Simulation summary

## low-density a-InGaZnO₄ (ρ = 4.75 g/cm³), O atom (bonded to 2 In and 1 Ga at 1.82 to 2.11 Å) (the lower in coupling of 2 such), melt-quench model no. 5, without defects
LAK on r2SCAN geometries results
remark: such values missed their lab check; a learned potential made the glass
C_Q (e²qQ/h) of ¹⁷O: 3.46 MHz